DFT results

SrAg2Si2(103) in I4/mmm, No. 139 / r2SCAN meta-GGA / surface energy: 1.01 J/m²
Ag2Bi4O6(CO3) in Fmm2, No. 42, (311)-oriented surface / r²SCAN+rVV10 / surface energy: 0.77 J/m²
(C2H6)(CH4)(HCl)2(PCl2F) in P1, No. 1, (10-1)-oriented surface / r²SCAN+rVV10 / surface energy: 0.08 J/m²
TiPdPb(211) in F-43m, No. 216 / r2SCAN meta-GGA (remark: may be polar) / surface energy: 1.43 J/m²
Mg4CuAg3Sb4 in I-4c2, (110) surface / r²SCAN+rVV10 / surface energy: 0.69 J/m²
SnGe2O6(03-32) in P321, No. 150 / r2SCAN meta-GGA / surface energy: 1.55 J/m²
SmHgW2O8(01-2) in P-1, No. 2 / r²SCAN+rVV10 / surface energy: 0.52 J/m²
Ga2IrNb3O12(010) in P21/c, No. 14 / r2SCAN meta-GGA / surface energy: 1.11 J/m²
ordered MgSe0.5S0.5(210) in Pna21, No. 33 / r2SCAN meta-GGA / surface energy: 0.57 J/m²
ordered Hf0.3Ti0.7O2(100) in P2/c, No. 13 / r2SCAN meta-GGA / surface energy: 1.40 J/m²
ErNiZnSi2(061) in Cmmm, No. 65, no spin / r2SCAN meta-GGA / surface energy: 1.23 J/m²
ScMgZn2 in Fm-3m, (110) surface / r2SCAN meta-GGA / surface energy: 1.32 J/m²